A neutral W vacancy in WSe2 (tungsten diselenide) (P63/mmc, #194) (24-atom supercell at -1.2% (0001) epitaxial strain) was studied in DFT-LDA, where its net spin moment of the cell equals 0.000 μB and its largest spin moment on one atom equals 0.000 μB. N replacing O (site 1 of 4) in ScTaO4 (scandium tantalate) (Pc, #7) (12.5% N substitution) was studied in r²SCAN, where its net spin moment of the cell equals 1 μB. A neutral As vacancy (next to 3 Al and 1 Ga) in GaAl2PAs2 (P3m1, #156) (24-atom supercell) was studied in r²SCAN (remark: doubtful: the moment doesn't fit the electron count, so bands are partly filled on this k-mesh), where its net spin moment of the cell equals 0.889 μB and its largest spin moment on one atom equals 0.060 μB. A neutral N vacancy (site 5 of 6) in GaAl2N3 (P3m1, #156) (48-atom supercell) was studied in GGA-PBE (remark: doubtful), where its net spin moment of the cell equals 0.249 μB and its largest spin moment on one atom equals 0.015 μB. Within optB88-vdW, Cl replacing Se (site 3 of 4) in TiSnSe4 (P3m1, #156) (1 out of 16) (remark: doubtful) is found to have a net spin moment of the cell of 0.000 μB and a largest spin moment on one atom of 0.002 μB. N substituting for O in TiO2 (P3121) (1 in 18) was studied in DFT-LDA, where its net spin moment of the cell equals 1 μB and its largest spin moment on one atom equals 0.712 μB. Within GGA-PBE, a neutral In vacancy in ScInN2 (R-3m) (28-atom cell) (remark: doubtful) is found to have a net spin moment of the cell of 0.288 μB and a largest spin moment on one atom of 0.033 μB. Within TPSS, Ta replacing W in a sheet of ordered W0.5Mo0.5S1.5Te0.5 (25% Ta substitution) (remark: doubtful) is found to have a net spin moment of the cell of 0.026 μB and a largest spin moment on one atom of 0.003 μB. Within GGA-PBEsol, Sb replacing Mg in perovskite potassium magnesium fluoride (1 out of 8) is found to have a net spin moment of the cell of 0.999 μB and a largest spin moment on one atom of 0.307 μB. Within rSCAN, a neutral Ca vacancy in CaLaAlO4 (I4mm, #107) (35-atom supercell) (remark: doubtful) is found to have a net spin moment of the cell of 2 μB. A neutral Cl vacancy in LiCl (lithium chloride) (Immm, #71) (54-atom supercell at +1.5% (110) epitaxial strain) was studied in GGA-PBE, where its net spin moment of the cell equals 1 μB and its largest spin moment on one atom equals 0.014 μB. As replacing Te (site 2 of 4) in ordered In0.5Ga0.5Se0.5Te0.5 (P3m1, #156) (25% As substitution) was studied in DFT-LDA (remark: doubtful), where its net spin moment of the cell equals 0.053 μB and its largest spin moment on one atom equals 0.011 μB. Sb substituting for Se in trigonal Se (P3221) (under +1.6% of biaxial strain in the (0001) plane, 1 in 27) was studied in HSE (remark: doubtful), where its net spin moment of the cell equals 1 μB. Within r²SCAN, a neutral F vacancy in rutile nickel(II) fluoride (P42/mnm, #136) (24-atom supercell) (remark: doubtful: the moment doesn't fit the electron count, so bands are partly filled on this k-mesh) is found to have a net spin moment of the cell of 0.883 μB and a largest spin moment on one atom of 1.749 μB. V substituting for Ge in KAlGeO4 (P31c) (1 in 6) was studied in DFT-LDA, where its net spin moment of the cell equals 1 μB and its largest spin moment on one atom equals 0.958 μB. N replacing O (site 2 of 3) in thortveitite-type cadmium pyroarsenate (1 out of 21) was studied in PW91, where its net spin moment of the cell equals 1 μB and its largest spin moment on one atom equals 0.687 μB.